First-principles data

compound & symmetry & method & result \\
\hline
Li$_2$ThAs$_2$O$_8$ & No. 14 & r2SCAN meta-GGA & mean Bader charge (Li) 0.91 e; mean Bader charge (Th) 2.91 e; mean Bader charge (As) 2.83 e; mean Bader charge (O) -1.30 e \\
Sn$_4$Sc$_3$ & No. 63 & r2SCAN meta-GGA & mean Bader charge (Sc) 1.46 e; mean Bader charge (Sn) -1.10 e \\
CuMg$_5$ & No. 12 & r2SCAN meta-GGA & mean Bader charge (Mg) 0.70 e; mean Bader charge (Cu) -3.52 e \\
Zn$_{16}$Cu$_7$Zr$_6$ & No. 225 & r2SCAN meta-GGA & mean Bader charge (Zr) 1.29 e; mean Bader charge (Cu) -0.53 e; mean Bader charge (Zn) -0.25 e \\
Ga$_2$Rh$_4$MnV & No. 123 & r2SCAN meta-GGA & mean Bader charge (V) 1.25 e; mean Bader charge (Mn) 0.86 e; mean Bader charge (Rh) -0.78 e; mean Bader charge (Ga) 0.51 e \\
Au$_3$Cu$_2$ & No. 12 & r2SCAN meta-GGA & mean Bader charge (Cu) 0.38 e; mean Bader charge (Au) -0.25 e \\
TaNb2Zn & P4mm & r2SCAN meta-GGA & mean Bader charge (Ta) 0.26 e; mean Bader charge (Nb) 0.21 e; mean Bader charge (Zn) -0.69 e \\
Al$_2$CuZr & No. 166 & r2SCAN meta-GGA & mean Bader charge (Zr) 1.19 e; mean Bader charge (Cu) -1.88 e; mean Bader charge (Al) 0.35 e \\
Pt6CuSn & Fm-3m & r2SCAN meta-GGA & mean Bader charge (Pt) -0.30 e; mean Bader charge (Cu) 0.50 e; mean Bader charge (Sn) 1.28 e \\
Sc3CrRu4 & P4/mmm & r2SCAN meta-GGA & mean Bader charge (Sc) 1.47 e; mean Bader charge (Cr) 0.82 e; mean Bader charge (Ru) -1.31 e \\
FeZr$_3$Hf$_3$Te$_2$ & No. 189 & r2SCAN meta-GGA & mean Bader charge (Hf) 0.84 e; mean Bader charge (Zr) 0.98 e; mean Bader charge (Fe) -2.06 e; mean Bader charge (Te) -1.70 e \\
In$_2$PtNiMg$_4$ & No. 187 & r2SCAN meta-GGA & mean Bader charge (Mg) 1.49 e; mean Bader charge (Ni) -2.18 e; mean Bader charge (Pt) -3.03 e; mean Bader charge (In) -0.37 e \\
HfTi3Pd12 & P4/mmm & r2SCAN meta-GGA & mean Bader charge (Hf) 1.84 e; mean Bader charge (Ti) 1.58 e; mean Bader charge (Pd) -0.55 e \\
Rh$_3$MgSc$_2$ & No. 123 & r2SCAN meta-GGA & mean Bader charge (Sc) 1.56 e; mean Bader charge (Mg) 1.58 e; mean Bader charge (Rh) -1.57 e \\
RbKAsH & Cm & r²SCAN+rVV10 & mean Bader charge (Rb) 0.73 e; mean Bader charge (K) 0.77 e; mean Bader charge (As) -1.09 e; mean Bader charge (H) -0.41 e \\
CoY$_4$B$_{14}$ & No. 128 & r2SCAN meta-GGA & mean Bader charge (Y) 1.79 e; mean Bader charge (Co) -0.05 e; mean Bader charge (B) -0.51 e \\
Ag$_2$La$_6$CN & No. 14 & r2SCAN meta-GGA & mean Bader charge (La) 1.27 e; mean Bader charge (Ag) -1.88 e; mean Bader charge (C) -2.04 e; mean Bader charge (N) -1.84 e \\
Li2CeN2 & P-3m1 & r2SCAN meta-GGA & mean Bader charge (Li) 0.86 e; mean Bader charge (Ce) 1.96 e; mean Bader charge (N) -1.84 e \\
RhCrZnO$_4$ & No. 74 & r²SCAN+U & mean Bader charge (Zn) 1.34 e; mean Bader charge (Cr) 1.86 e; mean Bader charge (Rh) 1.34 e; mean Bader charge (O) -1.14 e \\
MoO2Cl2·H2O & Pmn21 & r²SCAN+rVV10 & mean Bader charge (Mo) 2.64 e; mean Bader charge (O) -0.97 e; mean Bader charge (H) 0.63 e; mean Bader charge (Cl) -0.50 e \\
BaCuPaS4 & P21/m & r2SCAN meta-GGA & mean Bader charge (Ba) 1.52 e; mean Bader charge (Cu) 0.48 e; mean Bader charge (Pa) 2.32 e; mean Bader charge (S) -1.08 e \\
CoFe$_4$Ti$_5$ & No. 123 & r2SCAN meta-GGA & mean Bader charge (Ti) 1.29 e; mean Bader charge (Fe) -1.30 e; mean Bader charge (Co) -1.25 e \\
IrRh$_2$Zr & No. 123 & r2SCAN meta-GGA & mean Bader charge (Zr) 1.79 e; mean Bader charge (Rh) -0.48 e; mean Bader charge (Ir) -0.84 e \\
NpCaSr$_2$O$_6$ & No. 14 & r²SCAN+U & mean Bader charge (Sr) 1.62 e; mean Bader charge (Ca) 1.58 e; mean Bader charge (Np) 2.77 e; mean Bader charge (O) -1.27 e \\